Calculated properties

- YGaAlN₃ (space group Cc): r²SCAN energy of formation -1.31 eV per atom
- AgHgZnInSeS3 (space group P2221): r²SCAN energy of formation -0.56 eV per atom
- Ge4SiO4TeSe5 (space group C2221): r²SCAN energy of formation -1.07 eV per atom
- LiIrTe (space group P6₃/mmc): r²SCAN+rVV10 energy of formation 0.01 eV per atom